cubic K2LaO6At [Fm-3m], tellurium atom occupying an astatine lattice site, substituted fraction x = 1/4 by DFT-r2SCAN -> total spin magnetic moment of the cell 1 Bohr magnetons, largest atomic spin magnetic moment 0.128 Bohr magnetons
triclinic MnSb2S4 [P-1], chlorine atom occupying a sulfur lattice site (site 2 of 4), substituted fraction x = 1/16 by DFT-r2SCAN (remark: not the ground state; doubtful: the moment doesn't fit the electron count, so bands are partly filled on this k-mesh) -> total spin magnetic moment of the cell 20.33 Bohr magnetons, largest atomic spin magnetic moment 4.452 Bohr magnetons
Ba3InSe4Cl [I4/mcm], neutral Li interstitial, 36-atom cell by BLYP (remark: doubtful) -> total spin magnetic moment of the cell 0.000 Bohr magnetons, largest atomic spin magnetic moment 0.000 Bohr magnetons
hexagonal Ca3InN3 [P63/m], neutral hydrogen interstitial, calculated in a cell of 28 atoms by DFT-r2SCAN -> total spin magnetic moment of the cell 0.938 Bohr magnetons, largest atomic spin magnetic moment 0.050 Bohr magnetons
triclinic NbSe2IBr [P-1], tellurium atom occupying an iodine lattice site, substituted fraction x = 1/6 by rVV10 -> total spin magnetic moment of the cell 1 Bohr magnetons, largest atomic spin magnetic moment 0.274 Bohr magnetons
triclinic BaRh2F12 [P-1], neutral fluorine-site vacancy (site 1 of 6), calculated in a cell of 30 atoms by r2SCAN+D3(BJ) -> total spin magnetic moment of the cell 7 Bohr magnetons, largest atomic spin magnetic moment 1.044 Bohr magnetons
awaruite (Ni3Fe), lead atom occupying a nickel lattice site, substituted fraction x = 1/24 by AM05 (remark: doubtful) -> total spin magnetic moment of the cell 36.67 Bohr magnetons
AgInSeO5 [C2/c], neutral In vacancy, 32-atom cell by DFT-PBEsol (remark: doubtful: the moment doesn't fit the electron count, so bands are partly filled on this k-mesh) -> total spin magnetic moment of the cell 1.273 Bohr magnetons, largest atomic spin magnetic moment 0.382 Bohr magnetons